PdAsSe4 in P2/m by r2SCAN+rVV10 -> colour CIELAB (L*) 74, colour CIELAB (a*) 0.00, colour CIELAB (b*) 3, colour CIELAB (C*) 3
Sc3S4 in Cmmm, #65 by r2SCAN -> colour CIELAB (L*) 48, colour CIELAB (a*) -3, colour CIELAB (b*) -17, colour CIELAB (C*) 18
Ba2Pt6SiAs in R-3m, #166 by r2SCAN -> colour CIELAB (L*) 74, colour CIELAB (a*) 0.00, colour CIELAB (b*) -1, colour CIELAB (C*) 1
BaPd2Si2 in Cmcm, #63 by r2SCAN -> colour CIELAB (L*) 75, colour CIELAB (a*) -1, colour CIELAB (b*) 10, colour CIELAB (C*) 10
LaRh2ZnSi in P4/nmm, #129 by r2SCAN -> colour CIELAB (L*) 77, colour CIELAB (a*) 1, colour CIELAB (b*) 1, colour CIELAB (C*) 2
HfVRh6 in P4/mmm by r2SCAN -> colour CIELAB (L*) 87, colour CIELAB (a*) -1, colour CIELAB (b*) 4, colour CIELAB (C*) 4
YbPdCu4 in F-43m by r2SCAN -> colour CIELAB (L*) 81, colour CIELAB (a*) -2, colour CIELAB (b*) 6, colour CIELAB (C*) 6
Na2Sr2Zn in I4/mmm, #139 by r2SCAN -> colour CIELAB (L*) 89, colour CIELAB (a*) 1, colour CIELAB (b*) 11, colour CIELAB (C*) 11